r2SCANh run on Cd5TeSe4 in P3m1 finished: mean atomic volume = 29.9 Å3/atom
r2SCAN+rVV10 run on Cs3Hg4(107) surface in Immm finished: E_vac − EF = 2.19 eV
r2SCAN run on BaZrO3 in R-3 finished: bulk modulus B0 = 107 GPa
r2SCAN run on AuCu3-type ScIn3 in Pm-3m, neutral Sc vacancy finished: total magnetic moment difference (cell with one vacancy minus perfect cell) = 0.00 μ_B